First-principles data

Crystal  Space group  Theory  Density of states within about 0.2 eV of the Fermi energy [states/eV per atom]
cubic Pb2TiMoO6  Fm-3m, No. 225  PBE  0.391